Calculated properties

At the DFT (r2SCAN) level, orthorhombic Co4 Nb5 Ni2 Ti1 in Imm2, #44 shows a mean interatomic distance between nickel and its 13 nearest neighbouring atoms of 2.749 Å.